Calculated properties

Q: What does N12-SX give for the (010) surface of MgAg2SiSSe3 [Cm] (16.2 Å film)?
A: The theoretical E_g^dir is 2.366 eV.

Q: What does DFT (PBEsol) give for the (11-20) surface of CaCuSb [P63/mmc] (4.4 Å film)?
A: The theoretical E_g^dir is 0.957 eV.

Task: estimate the PBEsol+DMFT result for arsenopyrite-type rhodium diantimonide.
Answer: maximum PM-phase persistent d-shell moment 0.000 μB, largest unscreened (instantaneous) d-shell local moment 1.144 μB and quasiparticle mass enhancement 1.035

Q: What does r2SCAN meta-GGA give for In3Ga5P2Sb6 [Pmm2]?
A: The unit-cell edge length a is 4.318 Å, the length of lattice vector b is 4.330 Å and the cell length c is 24.58 Å.